First-principles data

Crystal & Space group & Method & Remark & Result \\
\hline
YSc5Cu6 & Immm & DFT (r2SCAN) & - & real part of the dielectric function at 633 nm -2.4; ε_2 at 633 nm 8.1 \\
ordered CuIn1.5Ga0.5 & No. 115 & DFT (r2SCAN) & - & modulus of rigidity (G) 32.6 GPa; Young's modulus E 85.1 GPa; Poisson's ratio σ 0.31; density 7.63 g/cm3; hydrostatic bulk modulus 73.5 GPa; universal anisotropic index 0.01 \\
Gd5Lu3O12 & No. 24 & hybrid DFT (HSE06) & - & computed bandgap 5.04 eV \\
CaLaRh2 & No. 123 & DFT (r2SCAN) & - & volume-normalised absorption cross-section of a small spherical particle in water over 400–700 nm 20 μm²/μm³; volume-normalised absorption cross-section of a small spherical particle in water over 700–1350 nm 5.8 μm²/μm³ \\
F6MoTlZn & No. 74 & r2SCAN+U & - & average Bader charge of Tl 0.90 e; average Bader charge of Zn 1.54 e; average Bader charge of Mo 2.18 e; average Bader charge of F -0.77 e \\
ordered Ba2.5Sr0.5Ag & No. 71 & DFT (r2SCAN) & - & Ba 5p orbital occupancy per atom 6.0; occupied Ba 5p band center relative to the Fermi level -14.76 eV; Ag 4d orbital occupancy per atom 9.9; occupied Ag 4d band center relative to the Fermi level -5.10 eV \\
FeSn3V12 & No. 47 & DFT (r2SCAN) & - & mean atomic volume 14.4 Å³/atom \\
Ag3MgSc & No. 63 & DFT (r2SCAN) & - & unscreened Drude plasma energy 4.54 eV; smallest principal Drude plasma energy ħω_p 3.13 eV; lowest volume plasmon energy E_p 10.04 eV; −ε_1/ε_2 at 633 nm 0.47; fraction of incident sunlight absorbed by an opaque specimen 37 %; visible transmittance T_vis at a film thickness of 10 nm 37 % \\
AlCaFGe & No. 129 & DFT (r2SCAN) & - & average Bader volume per Ca atom 13.0 Å³; average Bader volume per Al atom 8.2 Å³; average Bader volume per Ge atom 36.8 Å³; average Bader volume per F atom 13.7 Å³ \\
Br8CdCs3In3 & No. 166 & r2SCAN+rVV10 & - & heat of formation -1.26 eV per atom \\
ordered Hf0.5Zr1.5BiAs & No. 156 & DFT (r2SCAN) & metallic, and in good metals electrons carry most of the heat & Pugh's ductility index (B/G) 1.81; longitudinal sound velocity 4.51 km/s; transverse sound velocity 2.54 km/s; mean sound speed 2.83 km/s; T_Debye 297 K; glass limit of κ_lat 0.66 W/mK \\
AsGa2Se4 & No. 126 & r2SCAN with spin–orbit coupling & - & valence-band spin splitting Δ_v 0.00 meV; VB spin-splitting coefficient α 0.00 eV Å; SOC-induced conduction-band spin splitting 0.00 meV; conduction-band spin-splitting coefficient α 0.00 eV Å \\
HgI6InV & No. 149 & r2SCAN+U+rVV10 & - & heat of formation -0.49 eV per atom \\
AuBr6Cs & No. 2 & hybrid DFT (HSE06) & - & computed minimum direct band gap 2.28 eV; computed band gap in the presence of spin-orbit coupling 2.05 eV; computed direct gap E_g,dir with spin-orbit coupling included 2.24 eV \\
AuGa2LaPd & No. 129 & DFT (r2SCAN) & - & unscreened Drude plasma energy 4.38 eV; smallest principal Drude plasma energy ħω_p 2.59 eV; lowest volume plasmon energy E_p 12.98 eV; −ε_1/ε_2 at 633 nm 0.37; fraction of incident sunlight absorbed by an opaque specimen 36 %; visible transmittance T_vis at a film thickness of 10 nm 32 % \\
La2NiRh2ScSn3 & No. 38 & DFT (r2SCAN) & - & mean imaginary dielectric constant ε₂ due to interband transitions at wavelengths of 800 to 2500 nm 26 \\